Task: estimate the rSCAN result for the (110) surface of HfNiSi in F-43m (10.1 Å film).
Answer: calculated band gap 0.00 eV

Task: estimate the AM05 result for V5S4 in I4/m.
Answer: density of electronic states g(E) within roughly 0.2 eV on either side of the Fermi level 0.594 states/eV per atom

Task: estimate the GW (G0W0@PBE) result for Bi2Sb2Se3Te3 in Pm.
Answer: calculated band gap 0.65 eV

Q: What does PBE+D3(BJ) give for SnSSe in P3m1?
A: The directionally averaged hole effective mass (harmonic mean) is 0.742 m0.